We ran rev-vdW-DF2 on the band of the Si-O stretch of O bonded to Hf and Si (mixed with the C-C stretch of CH3 bonded to C; the higher in wavenumber of 2 such; 2 modes per cell) at the reacting site after the step O-H* + (O)2Hf(NEtMe)2* → (O)3Hf(NEtMe)* + HNEtMe (earlier: Hf(NEtMe)4 binds at O-H and loses NEtMe as HNEtMe, then the grafted group loses NEtMe as HNEtMe to another O-H) on a-SiO2 with 4.1 surface OH sites per nm² (A_cell = 1.5 nm²) (remark: not checked against measurements; one small patch, and a learned potential made the glass; the product may have lower forms) and found that its infrared intensity per cell for polarization perpendicular to the surface is 290 km/mol.